Calculated properties

Crystal  Space group  Functional  Calculated bandgap [eV]
VTiZrN  P-6m2  DFT (r2SCAN)  0.0